Calculations on the W_Hf–V_O complex in ordered Hf0.5Zr0.5O2 (Pc, monoclinic) (an ordered alloy, in its lowest form at each charge) with HSE06 hybrid DFT (remark: the supercell may bias an open shell's anisotropy; not checked against measurements) yield a slope of defect formation energy vs. (001) biaxial tensile strain, charge state +3, Fermi level at VBM of -34 meV/% and a strain derivative of the defect formation energy under uniaxial tension along [100], charge state +3, Fermi level at the VBM of -71 meV/%. With RPBE on rescaled PBEsol geometries, we obtain for adsorbed H* on the (111) facet of cobalt metal (Fm-3m, cubic) (unreconstructed, with the B step (close-packed, with a triangular microfacet), on the vicinal (332) surface with terraces 11.3 Å wide, one H per 7.3 Å of step, with H at the step, in an fcc hollow, bonded to 2 Co of the step's edge and 1 Co of the terrace) a magnetic moment on the H atom of 0.0 μ_B. Calculations on the B_Si–Se_Si complex in elemental silicon (charge 0, spin 1/2, about Cs symmetry, nucleus: Si with 4 Si at 2.36 Å, 5.85 Å from the atom with the most spin, mean of 4 alike) with PBEsol on HSE06 geometries (remark: probably depends on the cell's size; the isotropic part lacks core polarization) yield a ²⁹Si Fermi contact term of -15.4 MHz and a ²⁹Si anisotropic hyperfine parameter b (with A∥ = a + 2b) of -0.36 MHz. With HSE06+D3(BJ)//r2SCAN+rVV10, we obtain for Mo_2/m-WO3(001) (clean surface) (lowest form found, unreacted with the surface) (remark: the same calculation in r2SCAN+rVV10 missed its lab check; an atom lies within the surface; may include a change of the surface itself; rests on an intact structure that is metastable against reacting with the surface) an energy released per atom when isolated adatoms aggregate into the cluster (positive if exothermic) of -0.35 eV and a detachment energy of one atom to an isolated adatom of -0.69 eV.